Computed values

DFT-r2SCAN gives Rh6LuGe4 [P-6m2] an average C_abs/V of a small sphere in water (λ = 700–1350 nm) of 4.5 μm² per μm³ and an average C_abs/V of a small sphere in water (λ = 400–700 nm) of 14.3 μm² per μm³.

Boltzmann equation in PET-MAD, on a structure that the potential relaxed and DFT didn't predicts that potassium cuprate(III) [Cmcm] (temperature: 300) has an off-diagonal share of the lattice thermal conductivity at 300 K in an MLIP-based BTE calculation of 7 %, a proportion of heat-carrying phonon scattering due to 4-phonon interactions at 300 K (Peierls-Boltzmann equation, machine-learning force field) of 20 % and a MFP below which phonons contribute 50% of κ_lat at 300 K (ML potential, BTE) of 5.4 nm.

r²SCAN+rVV10 gives LaPb2Sn2 [C2/m] a V/N of 28.8 Å3/atom.

DFT-r2SCAN gives TiSnOF4 [P4] a calculated density of 3.99 g/cm³, a ΔE vs. competing phases of 58 meV per atom and an E_coh of 5.06 eV atom⁻¹.

r²SCAN+rVV10 gives KLiBe2F6 [P21] a ΔEf of -3.38 eV atom⁻¹.

r²SCAN+rVV10, averaged at 300 K gives CaY2Te2Br4 [C2/m] a direction-averaged hole mass of 0.75 m0.

r²SCAN+rVV10 predicts that CsHgCl3 [P4/mmm] has a ΔEf of -1.49 eV atom⁻¹.

PBEsol, Reuss's bound at 300 K gives Pb3Hg3Y2 [Pmmm] a Reuss-averaged bulk modulus at 300 K (PBEsol) of 59.1 GPa.